Simulation summary

- VPt4 in No. 12, cell parameters taken from VAu4: PBEsol+DMFT highest long-lived on-site d-electron moment in the paramagnetic (PM) phase 0.569 μB, largest equal-time local magnetic moment of any d shell 2.013 μB, mass enhancement m*/m 1.153
- Mo4AuGeC2 in No. 187: PBEsol+DMFT highest long-lived on-site d-electron moment in the paramagnetic (PM) phase 0.103 μB, largest equal-time local magnetic moment of any d shell 1.755 μB, mass enhancement m*/m 1.101
- MnO in No. 8, at 6 gigapascals: PBEsol+DMFT highest long-lived on-site d-electron moment in the paramagnetic (PM) phase 4.788 μB, largest equal-time local magnetic moment of any d shell 4.810 μB
- Co2Ag2Ru3 in No. 8: PBEsol+DMFT highest long-lived on-site d-electron moment in the paramagnetic (PM) phase 0.772 μB, largest equal-time local magnetic moment of any d shell 1.639 μB, mass enhancement m*/m 1.735
- LiTiSe2 in No. 166: PBEsol+DMFT highest long-lived on-site d-electron moment in the paramagnetic (PM) phase 0.499 μB, largest equal-time local magnetic moment of any d shell 1.549 μB, mass enhancement m*/m 1.573
- Ti6C3S2 in C2/m: PBEsol+DMFT highest long-lived on-site d-electron moment in the paramagnetic (PM) phase 0.091 μB, largest equal-time local magnetic moment of any d shell 1.560 μB, mass enhancement m*/m 1.136
- ScPd5Sb in No. 123: PBEsol+DMFT highest long-lived on-site d-electron moment in the paramagnetic (PM) phase 0.018 μB, largest equal-time local magnetic moment of any d shell 0.673 μB, mass enhancement m*/m 1.015
- Nb2GaC in No. 166: PBEsol+DMFT highest long-lived on-site d-electron moment in the paramagnetic (PM) phase 0.067 μB, largest equal-time local magnetic moment of any d shell 1.695 μB, mass enhancement m*/m 1.074